First-principles data

r2SCAN run on GePb10C (P3m1) finished: N(E) within ~0.4 eV of EF = 0.329 states/eV per atom
r2SCAN+D3(BJ) run on Li3Ga3SSe5 (Cm) finished: N(E) within ~0.4 eV of EF = 0.437 states/eV per atom
BEEF-vdW run on Cs2HgBr (Cmcm) finished: N(E) within ~0.4 eV of EF = 0.522 states/eV per atom
optB88-vdW run on Ag3SbO4 (P-43n), +1% uniaxial strain along [110] finished: N(E) within ~0.4 eV of EF = 0.414 states/eV per atom
PBEsol run on In2SbN (P-4m2) finished: N(E) within ~0.4 eV of EF = 0.463 states/eV per atom
TM run on PdGaSn (F-43m) finished: N(E) within ~0.4 eV of EF = 0.356 states/eV per atom
PBEsol run on Y3ZnHgIn (I4/mmm) finished: N(E) within ~0.4 eV of EF = 0.800 states/eV per atom, Voigt–Reuss–Hill shear modulus = 28.68 GPa, isotropic Young's modulus in the Voigt–Reuss–Hill (VRH) scheme = 75.59 GPa, highest Γ-point phonon frequency of the simulation cell = 175.8 1/cm, excess enthalpy over a mechanical mixture of P4/mmm Y3Zn2In and P4/mmm Y3Hg2In = 10.81 meV per atom, isotropic Poisson ratio (VRH) = 0.318
PBEsol run on PNbO4 (I41/a) finished: N(E) within ~0.4 eV of EF = 0.464 states/eV per atom
LDA run on Pt3Al (I4/mcm) finished: N(E) within ~0.4 eV of EF = 0.487 states/eV per atom
rev-vdW-DF2 run on TiNbZr4Zn6 (I4/mmm) finished: N(E) within ~0.4 eV of EF = 0.703 states/eV per atom
optB88-vdW run on Sc4Ag4AlIn3 (Imm2) finished: N(E) within ~0.4 eV of EF = 0.721 states/eV per atom
PBEsol run on RuSbAs (P21/c) finished: N(E) within ~0.4 eV of EF = 0.681 states/eV per atom, Voigt–Reuss–Hill shear modulus = 41.47 GPa, isotropic Young's modulus in the Voigt–Reuss–Hill (VRH) scheme = 112.6 GPa, isotropic Poisson ratio (VRH) = 0.358, polycrystalline P-wave velocity = 4.702 km s⁻¹, speed of sound (shear waves, polycrystal) = 2.213 km s⁻¹
SOGGA run on PtPd2Tl (C2/m) finished: N(E) within ~0.4 eV of EF = 0.828 states/eV per atom
OFR2 run on NbPd2Al (P4/mmm) finished: N(E) within ~0.4 eV of EF = 0.596 states/eV per atom
LDA run on Hf3Ni2IrCu3Al3 (Imm2) finished: N(E) within ~0.4 eV of EF = 0.480 states/eV per atom
r2SCAN+SOC run on HfAlB4 (P6/mmm), 1 + 1 superlattice finished: N(E) within ~0.4 eV of EF = 0.180 states/eV per atom
HSE06 run on PtPd3Mn4 (I4/mmm), -3.6% uniaxial strain along [100] finished: N(E) within ~0.4 eV of EF = 0.261 states/eV per atom, largest local magnetic moment (spin contribution) = 4.463 Bohr magnetons, uniaxial normal stress (compression negative) = -4.894 GPa
r2SCAN+SOC run on Zr4ZnGa (I422) finished: N(E) within ~0.4 eV of EF = 0.881 states/eV per atom
rVV10 run on ZrMo2S8 (C2/m) finished: N(E) within ~0.4 eV of EF = 0.234 states/eV per atom, Voigt–Reuss–Hill shear modulus = 19.25 GPa, isotropic Young's modulus in the Voigt–Reuss–Hill (VRH) scheme = 48.20 GPa, isotropic Poisson ratio (VRH) = 0.252
PBEsol run on Sc2Ni8AlIn (Immm) finished: N(E) within ~0.4 eV of EF = 0.753 states/eV per atom, Voigt–Reuss–Hill shear modulus = 70.45 GPa, isotropic Young's modulus in the Voigt–Reuss–Hill (VRH) scheme = 183.6 GPa, highest Γ-point phonon frequency of the simulation cell = 460.4 1/cm, excess enthalpy over a mechanical mixture of Cmmm ScNi4Al and Cmmm ScNi4In = 0.917 meV per atom, isotropic Poisson ratio (VRH) = 0.303
PBEsol run on Pd3PtSi2 (I-42d) finished: N(E) within ~0.4 eV of EF = 0.376 states/eV per atom, Voigt–Reuss–Hill shear modulus = 56.07 GPa, isotropic Young's modulus in the Voigt–Reuss–Hill (VRH) scheme = 153.3 GPa, highest Γ-point phonon frequency of the simulation cell = 406.0 1/cm, isotropic Poisson ratio (VRH) = 0.367, polycrystalline P-wave velocity = 5.064 km s⁻¹
PBEsol run on PtMn (P4/mmm), +2.25% biaxial strain in the (110) plane, other dimensions held finished: N(E) within ~0.4 eV of EF = 0.598 states/eV per atom, highest Γ-point phonon frequency of the simulation cell = 210.1 1/cm, largest local magnetic moment (spin contribution) = 3.633 Bohr magnetons, strain energy = 18.11 meV per atom, mean in-plane normal stress in the tension-positive convention = 8.849 GPa; vs experiment: unstrained PtMn (P4/mmm): ordered moment = 4.3 μB (for Mn, neutron diffraction)
HISS run on Pt3Se8 (R-3) finished: N(E) within ~0.4 eV of EF = 0.237 states/eV per atom
BLYP run on NbVF6 (I4/mmm) finished: N(E) within ~0.4 eV of EF = 0.550 states/eV per atom, largest local magnetic moment (spin contribution) = 2.404 Bohr magnetons